First-principles data

Formula, System, Functional, Remark, Result
bare amorphous InGaZnO4 plus 6.0 HCl/nm², "recoil ejection of Cl from the surface, T = 0 K, cell area A = 1.16 nm², outward recoil ⊥ surface, Cl bound to 1 surface Zn, height −0.59 Å relative to the topmost atom", DFT-r2SCAN, not checked against measurements; a learned potential made the glass, neutral Cl removal energy at frozen geometry 4.73 eV
"rearranged form of amorphous HfO2 with F, then modified (O replaced by 2 F: 1.7 per nm²)", "recoil ejection of HfF from the surface, outward normal recoil of the whole HfF group, 1 Hf-O and 6 Hf-F bonds to the surface, Hf 1.76 Å below the highest atom, 1.19 nm² cell at 0 K", DFT-r2SCAN, not checked against measurements; a learned potential made the glass, "E_removal (neutral HfF to infinite separation, unrelaxed) 21.89 eV"
"2×1-reconstructed Si0.5Ge0.5(100) with one H on each dimer atom, modified by adding O at 19.6 per nm²", "recoil ejection of H from the surface, T = 0 K, cell area A = 1.22 nm², outward recoil ⊥ surface, H bound to 1 surface O, height −0.63 Å relative to the topmost atom", PBEsol on r2SCAN geometries, not checked against measurements, neutral H removal energy at frozen geometry 5.18 eV